Computed values

We ran ωB97M-V//ωB97X-D3(BJ) on the gas-phase dissociative ionization e⁻ + Fe(OH) → Fe + OH⁺ + 2 e⁻ (remark: not checked against measurements; a ground state's spin is unsure) and found that its thermochemical threshold energy at 0 K is 16.20 eV.
When the gas-phase dissociative electron attachment e⁻ + Co(OMe) → Co + OCH3⁻ is calculated with PBE0-D3(BJ)//ωB97X-D3(BJ) (remark: not checked against measurements; a ground state's spin is unsure), the thermochemical threshold energy at 0 K is 1.41 eV.